Calculated properties

With r²SCAN, we obtain for the Mn-O pair (Mn on Rh's site and interstitial O) in Rh [Fm-3m] (108-site supercell, 4.19 Å apart, sharing 1 host neighbour, O beside 4 Rh) a change in relaxation volume upon pair formation of -0.3 Å3, a largest displacement among the host lattice atoms of 0.30 Å, a q_Bader(Mn) of 0.88 e, a shortest Mn-Rh interatomic distance of 2.52 Å, a Mn off-site displacement of 0.07 Å and a q_Bader(O) of -0.85 e.